Calculated properties

## Co2Pd (No. 164), +1.5% equibiaxial strain in (0001), other strain components zero
DFT (LDA) results
average nearest-neighbor distance: 2.452 angstrom
shortest Pd–neighbor distance in the first coordination shell: 2.602 angstrom
d_max from Pd to its first coordination shell: 2.623 angstrom

## SnSeTe (R3m), on the lattice of MoSeTe
PBE+D3(BJ) results
average nearest-neighbor distance: 2.809 angstrom
average nearest-neighbor distance at the 6-coordinate Sn site: 2.912 angstrom

## Ge2N2O (No. 36)
DFT (PBEsol) results
remark: doubtful
average nearest-neighbor distance: 1.790 angstrom

## Zr2AgC (P63/mmc), on the lattice of Zr2InC
DFT (r2SCAN) results
average nearest-neighbor distance: 2.530 angstrom
average nearest-neighbor distance at the 12-coordinate Ag site: 3.259 angstrom

## PbSSeZn (No. 123), in the PbCdSSe lattice
DFT (r2SCAN) results
average nearest-neighbor distance: 2.878 angstrom
average nearest-neighbor distance at the 6-coordinate Zn site: 2.926 angstrom

## Mo3ReS8 (Pmm2), +1% uniaxial strain along [100], other dimensions held
PBE+D3(BJ) results
average nearest-neighbor distance: 2.393 angstrom
shortest Mo–neighbor distance in the first coordination shell: 2.400 angstrom
d_max from Mo to its first coordination shell: 2.436 angstrom

## TaNb3VN5 (Cm), -3.6% biaxial strain in the (001) plane, other dimensions held
DFT (r2SCAN) results
average nearest-neighbor distance: 2.109 angstrom
shortest Nb–neighbor distance in the first coordination shell: 2.106 angstrom
d_max from Nb to its first coordination shell: 2.259 angstrom

## Co3Fe2Ni2 (No. 107), +3.6% [110] uniaxial strain, lateral dimensions fixed
DFT (PBE) results
average nearest-neighbor distance: 2.487 angstrom
shortest Co–neighbor distance in the first coordination shell: 2.450 angstrom
d_max from Co to its first coordination shell: 2.615 angstrom

## PdPtSi2 (No. 31), under +1.12% shear between [001] and [100]
DFT (PBEsol) results
average nearest-neighbor distance: 2.423 angstrom
shortest Pt–neighbor distance in the first coordination shell: 2.432 angstrom
d_max from Pt to its first coordination shell: 2.901 angstrom

## HfMnO6Sr2 (No. 123), in the Sr2TiMnO6 lattice
DFT (PBEsol) results
average nearest-neighbor distance: 2.030 angstrom
average nearest-neighbor distance at the 6-coordinate Hf site: 1.957 angstrom

## GaO4V2 (No. 227), +2% equibiaxial strain in (110), other strain components zero
DFT (LDA) results
average nearest-neighbor distance: 1.896 angstrom
shortest O–neighbor distance in the first coordination shell: 1.839 angstrom
d_max from O to its first coordination shell: 2.041 angstrom

## Cd2NbO6Sc (No. 123), in the ScCd2VO6 lattice
DFT (PBEsol) results
average nearest-neighbor distance: 2.045 angstrom
average nearest-neighbor distance at the 6-coordinate Nb site: 1.928 angstrom

## AlAs3GaIn (No. 156), in the InGaAlSb3 lattice
DFT (PBEsol) results
average nearest-neighbor distance: 2.665 angstrom
average nearest-neighbor distance at the 4-coordinate As site: 2.716 angstrom

## CrFe3O6 (R3), on the lattice of TiFe3O6
DFT (PBE) results
average nearest-neighbor distance: 1.955 angstrom
average nearest-neighbor distance at the 6-coordinate Cr site: 2.003 angstrom

## Cu2Zn3O5 (R3m), on the lattice of Cd2Zn3O5
DFT (PBE) results
average nearest-neighbor distance: 2.073 angstrom
average nearest-neighbor distance at the 4-coordinate Cu site: 2.089 angstrom

## Al2Sn (No. 139), in the GaAl2 lattice
DFT (PBE) results
average nearest-neighbor distance: 2.758 angstrom
average nearest-neighbor distance at the 12-coordinate Sn site: 2.958 angstrom